When Fe1 Nb1 Se4 in P2/m (at 2 GPa) is calculated with rev-vdW-DF2, the net moment is 0.12 μB/atom.